Simulation summary

[r²SCAN+rVV10 with HSE06 band edges] Fd-3m ZnGa2O4(100) on Pnnm FeAs2(101): valence-band edge of ZnGa2O4 above that of FeAs2 = -2.78 eV, conduction-band edge of ZnGa2O4 above that of FeAs2 = 0.316 eV
[r²SCAN+rVV10 with HSE06 band edges] NaCl-type TbN(100)/tetragonal La2O2Te(103) interface (remark: 4f levels left out): valence-band edge of TbN above that of La2O2Te = 0.111 eV, conduction-band edge of TbN above that of La2O2Te = -1.78 eV
[r²SCAN+rVV10 with HSE06 band edges] cubic BP(110)/cubic K2Pt(110) interface: valence-band edge of BP above that of K2Pt = 0.918 eV, conduction-band edge of BP above that of K2Pt = 1.04 eV
[r²SCAN+rVV10 with HSE06 band edges] orthorhombic SiS2(110)/rhombohedral CdCN2(11-20) interface, coincidence cell 3: valence-band edge of SiS2 above that of CdCN2 = -1.76 eV, conduction-band edge of SiS2 above that of CdCN2 = -1.48 eV